{"compound": "C_O near the a-SiO2/a-InGaZnO4 interface (model 2)", "system": "at a depth of 6.6 Å in amorphous InGaZnO4 from interface 1", "method": "TASK", "remark": "one site in one model; one charge is only metastable; includes a wider rearrangement of the stack; an unsure charge correction; the same calculation in HSE06 missed its lab check", "transition level above valence band of amorphous InGaZnO4 (+4/+3) [eV]": 3.61}
{"compound": "a-Al2O3/a-InGaZnO4 interface with a nearby oxygen vacancy", "system": "at a depth of 2.4 Å in amorphous InGaZnO4 from interface 1, with 2 Ga and 1 Zn nearest neighbors", "method": "HISS", "remark": "one site in one model; one charge is only metastable; the glass itself may hold the carrier; a nearby site is lower; a lower state of another sort isn't counted; not converged with the cell's size; a lower structure may be missing; the same calculation in HSE06 missed its lab check", "transition level above valence band of amorphous InGaZnO4 (+2/+1) [eV]": 3.58}